Simulation summary

| Crystal | Symmetry | Case | Theory | Remark | Result |
|---|---|---|---|---|---|
| gas-phase dissociation SnMe2(NH2) → SnMe2 + NH2 | - | - | r2SCAN-D4//ωB97X-D3(BJ) | not checked against measurements | energy required to break the bond at T = 0 K 2.14 eV |
| Si | Fd-3m | V on Si's site at the Lomer edge dislocation, Burgers vector 1/2⟨110⟩, line along ⟨110⟩, glide plane (001), core structure: 5/7 ring, one defect per 15.4 Å of line | DFT-r2SCAN | this method missed its lab check; the crystal between the cell's cores is strongly sheared | binding energy to the dislocation in charge state -1 (positive = attractive) 1.15 eV; binding energy to the dislocation in charge state 0 (positive = attractive) 1.12 eV |
| single gas-phase pair of neutral F and Ar atoms | - | lowest state found, E(AB) − E(A) − E(B) | scalar-relativistic Hartree-Fock | not checked against measurements | energy relative to the separated atoms at R = 2.4 Å 0.251 eV |
| Mo(110) slab with adsorbed atomic Si | - | - | rev-vdW-DF2 | - | smallest bond length between Si of the adsorbate and Mo of the surface 2.43 Å |
| α-Al₂O₃ | R-3c | point defect Au_Al, direction-averaged, q = +2, n_def = 1e20 cm⁻³, carrier-phonon scattering not included | HSE06 (partly with r2SCAN force constants) + T-matrix and Boltzmann transport | the same calculation in r2SCAN missed its lab check on dopants that give free carriers; may not be converged in the phonon mesh | κL (300 K, defect mass perturbation only) 26.4 W/mK |
| TiN (100), bare | - | reaction Ru(tmm)(CO)3 → RuC7H6O3* (in which its C bonds to the surface's N; Ru(tmm)(CO)3 = tricarbonyl(trimethylenemethane)ruthenium), lateral cell area: 1.16 nm² | r2SCAN+rVV10 | this method missed its lab check on barriers | activation barrier relative to the adsorbed state 0.61 eV; transition-state level, with the zero of energy at the separated reactants -0.92 eV |
| C₂H₂ adsorbed on the α-cristobalite SiO₂ (101) surface (4.9 single silanols nm⁻²) | - | coverage 0.61 × 10¹⁴ cm⁻², molecular state | ωB97M-V//r2SCAN+rVV10 | the same calculation in r2SCAN+rVV10 missed its lab check; at best metastable, as a reacted form is lower in r2SCAN+rVV10 | Ead (negative values indicate attraction to the surface) -0.33 eV |
| elementary step SiHBr₃* + * → SiHBr₂* + Br* on tetragonal WSi₂(112) with Si termination | - | - | harmonic transition-state theory on RPBE//rev-vdW-DF2 | - | log10 of the backward rate constant in site⁻¹ s⁻¹ at 300 °C and unit coverages -4.8; base-10 logarithm of the reactive sticking coefficient at 300 °C -11.2 |
| loss of H⁺ from [TaO(OH)₄(H₂O)]⁻ to give [TaO(OH)₅]²⁻ in aqueous solution | - | - | ωB97M-V/SMD//B3LYP-D4 with no outer waters and a literature proton hydration energy | this method missed its lab check; the method's mean absolute error on like measurements is 4.1 log units | pKa value at 25 °C 13.2; standard reaction Gibbs energy at 25 °C 75.3 kJ/mol |
| F_i in the Mo(110)-electrode/amorphous SiO₂/Mo(110)-electrode stack with 1.8 nm⁻² of excess O | - | separation of 1.7 Å from the electrode's top atomic plane facing interface 1, areal concentration 8.9×10¹³ cm⁻² | DFT-HSE06 | one site in one model | number of electrons transferred from the defect to the electrode (Bader) -0.69; Bader charge of the F atom -0.74 e |
| bond cleavage in MoO(NH)(OH)* yielding MoO(OH)N* and H* on the Mo/N-terminated (001) facet of β-phase Mo₂N | - | - | rev-vdW-DF2 | - | d(N–H) at the transition state for the bond being cleaved 1.41 Å; rigid-slab imaginary frequency at the first-order saddle point, given as a positive number 1252 cm-1; Bader charge on the adsorbate in the transition state (net) -1.20 e; ΔZPE‡ (forward) -0.16 eV |
| Ru | P6₃/mmc | beryllium on a ruthenium site at an I2-type (0001) stacking fault | RPBE on r2SCAN geometries | not checked against measurements | E_seg at the site nearest the fault plane, negative for binding -0.193 eV |
| interstitial H in amorphous In-Zn oxide (In:Zn = 1:5) | - | charge 0, with H bonded to Zn at 1.69 Å, Zn at 1.73 Å, and 2.31 Å from the nearest O | DFT-r2SCAN | a learned potential made the glass | QTAIM charge of H -0.27 e |
| CH₃CH(CH₃)OH adsorbed on Al-terminated γ-TiAl(110) | - | - | detailed balance with unit sticking on optB88-vdW//rev-vdW-DF2 | the same calculation in rev-vdW-DF2 missed its lab check on binding energies | log10 of the rate constant for desorption in s⁻¹ at 200 °C 7.6; log10 of the rate constant for desorption in s⁻¹ at 300 °C 9.1; log10 of the rate constant for desorption in s⁻¹ at 400 °C 10.1 |
| wurtzite GaN | P63mc | Ge on N's site, in its lowest form at each charge | DFT-HSE06 | not checked against measurements | donor level (0/+1) above Ev 1.38 eV; pressure coefficient of ε(+1/0) − EV 2 meV/GPa; pressure coefficient of the depth of the (+1/0) charge transition level below the conduction band edge 36 meV/GPa |
| reaction Rh(hfac)* + H* → Rh* + Hhfac* on Rh(211) | - | Hhfac: hexafluoroacetylacetone (enol), hfac: hexafluoroacetylacetonate | RPBE//rev-vdW-DF2 | this method puts whole depositions too far uphill | ΔE_rxn (species adsorbed separately) 0.21 eV |